Simulation summary

Fe3Rh4Si in R-3m, #166, (01-18) slab by r²SCAN → surface energy 1.92 J m-2
ThTi2O6 in C2/c, (101) surface by r²SCAN → surface energy 0.99 J m-2